Calculated properties

crystal  symmetry  case  theory  volume [Å³/atom]
Zr₆FeGaSn  P6̄, No. 174  biaxial ε_∥ = -1%, (0001) plane  GGA-PBEsol  19.8